With HSE06 hybrid DFT, we obtain for Cu2VO5 (space group P-1) a calculated VBM–CBM gap of 2.15 eV. With r2SCAN meta-GGA, we obtain for strontium hexaluminate (space group P6_3/mmc) a calculated VBM–CBM gap of 5.56 eV. As measured, it has a band gap of 7.6 eV (magnetoplumbite, approximate). With r2SCAN meta-GGA, we obtain for molybdenum(II) oxide (space group I4_132) a calculated VBM–CBM gap of 0.00 eV. Calculations on Mg3RuO5 (space group Imma) with r2SCAN meta-GGA yield a calculated VBM–CBM gap of 0.46 eV. Calculations on Zn3HfPN5 (space group Pna21) with r2SCAN+rVV10 yield a calculated VBM–CBM gap of 2.90 eV. With r2SCAN meta-GGA, we obtain for ZnPdScF7 (space group P-1) a calculated VBM–CBM gap of 2.00 eV. With r2SCAN meta-GGA, we obtain for Sr3La2Sb4 (space group P41212) a calculated VBM–CBM gap of 0.77 eV. Calculations on CBi (space group P2) with r2SCAN+rVV10 yield a calculated VBM–CBM gap of 0.00 eV. Calculations on MoAgSi2 (space group P4/nmm) with r2SCAN meta-GGA yield a calculated VBM–CBM gap of 0.00 eV. Calculations on ZrSe2S (space group P2_1/m) with r2SCAN+rVV10 yield a calculated VBM–CBM gap of 0.79 eV. With r2SCAN meta-GGA, we obtain for Zn3MoO5 (space group Pca2_1) a calculated VBM–CBM gap of 0.00 eV. With r2SCANh, we obtain for SrGa2O3Cl2 (space group P-3) a calculated VBM–CBM gap of 4.17 eV. Calculations on MgTi3O4 (space group Pm-3m) with r2SCAN+U yield a calculated VBM–CBM gap of 0.82 eV. With HSE06 hybrid DFT, we obtain for K2Na2CdSbAs (space group R3m) a calculated VBM–CBM gap of 1.03 eV. Calculations on Cd3ZnTe4 (space group P-43m) with GW (G0W0 from HSE06) yield a calculated VBM–CBM gap of 2.09 eV. Calculations on Ca3NbO5 (space group P2_1/c) (NM calculation) with r2SCAN meta-GGA yield a calculated VBM–CBM gap of 1.24 eV. With HSE06 hybrid DFT, we obtain for BaIrO4 (space group P1) a calculated VBM–CBM gap of 1.58 eV. With r2SCAN meta-GGA, we obtain for BaNiC (space group P3) a calculated VBM–CBM gap of 0.00 eV. Calculations on BiO2 (space group C2/c) with G0W0 with spin-orbit coupling yield a calculated VBM–CBM gap of 2.51 eV. In the lab, BiO2 (C2/c) shows an optical gap of 2.0 eV (monoclinic, powder, UV-Vis diffuse reflectance). Calculations on Li3LaAs2 (space group Pbcn) with r2SCAN meta-GGA yield a calculated VBM–CBM gap of 0.70 eV. Calculations on BeAlBO4 (space group Cmcm) with HSE06 hybrid DFT yield a calculated VBM–CBM gap of 8.07 eV. With HSE06 hybrid DFT, we obtain for Sr3MgPtO6 (space group R-3c) a calculated VBM–CBM gap of 4.49 eV. With HSE06 hybrid DFT, we obtain for ScBePS (space group P3m1) a calculated VBM–CBM gap of 1.21 eV. With r2SCAN meta-GGA, we obtain for Fe6Pd (space group Pmmm) a calculated VBM–CBM gap of 0.00 eV.